DFT results

compound  case  theory  remark  result
Te substituting for Se in free-standing monolayer 2H-WSe2  -  HSE  such sites, shapes and spins missed their lab check  overall spin moment when the charge is 0 0.0 μ_B; Te–W bond length to the nearest neighbor (q = 0) 2.70 angstrom; atomic charge of Te by Bader partitioning, total charge 0 -0.25 e
amorphous 5:1:3 indium-gallium-zinc oxide  O atom (bonded to 2 In and 1 Zn; 3.91 Å from the defect) at interstitial H (charge -1; as H on metal; nearest metals In at 1.8 Å, Ga at 2.0 Å, Ga at 2.6 Å, Zn at 2.8 Å and In at 3.4 Å)  r²SCAN  not checked against measurements; a learned potential made the glass; usually not the lowest form at this charge; without the cell's charged background, about 0.2 eV higher per unit of positive charge; with the core hole its sign may differ  initial-state O 1s core-level binding energy shift relative to the O average in the defect-free film -0.13 eV; initial-state ΔBE(O 1s) vs. the same atom without the defect -0.07 eV
non-crystalline Ta2O5 with 4.7 surface OH groups per square nanometer  reaction Ru(tmm)(CO)3 → Ru(tmm)(CO)2* + CO (Ru(tmm)(CO)3 = tricarbonyl(trimethylenemethane)ruthenium) at a full inhibitor layer of aniline (bound by aniline + OH* → C6H6N* + H2O; 3.9 per nm²), less one molecule per cell,, A = 1.27 nm², P = 10 Pa  transition-state theory on rev-vdW-DF2//r2SCAN+rVV10  not checked against measurements; one patch of a glass that a learned potential made; the slab has a lower form; with estimated vibrations  log10 of the first-order rate constant for reaction of the adsorbed species, in s⁻¹, at 250 °C -5.7
In-doped SiGe (F-43m, 8.7×10²⁰ cm⁻³, 3.7% of Ge sites substituted)  ordered alloy phase, periodic dopants in the neutral charge state, undoped r2SCAN lattice vectors, spin-orbit effects omitted  r²SCAN  not checked against measurements  band velocity at E_F normalised to the undoped value after correction for band folding by the dopant array 0.98; unfolded-band spectral weight at k_F 79 %; In contribution to the band at the Fermi level 9.5 %; projection of the pristine host band onto the atom the dopant replaces, at the Fermi surface 2.2 %